crystal	symmetry	system	functional	result
ordered Ga0.4Sc0.4Al0.2N	R3m	at 6 GPa	r²SCAN+D3(BJ)-ATM	theoretical VBM–CBM gap 1.1 eV
WMoRu4Ag2	Amm2	-	PET-OMAD-S (machine-learned potential)	enthalpy of formation 0.3 eV per atom